First-principles data

- SiH2(NMe2)2 adsorbed on bare Ge(100), with buckled dimers (p(2×2)), undissociated, 0.78 molecules/nm²: r2SCAN+rVV10 d<sub>min</sub>(N_ads-Ge_surf) 2.17 angstrom, largest Δr(Si–N) upon adsorption 0.089 angstrom, largest Δr(C–N) upon adsorption 0.048 angstrom, largest Δr(Si–H) upon adsorption -0.022 angstrom
- HNMe2 adsorbed on Si0.5Ge0.5(100)-(2×1), with one Cl on each dimer atom, coverage 0.82 per nm², intact: r2SCAN+rVV10 (remark: one random arrangement of the alloy; a bond of the surface opens) d<sub>min</sub>(N_ads-Ge_surf) 2.06 angstrom, largest Δr(C–N) upon adsorption 0.038 angstrom, largest Δr(C–H) upon adsorption -0.013 angstrom, largest Δr(N–H) upon adsorption 0.011 angstrom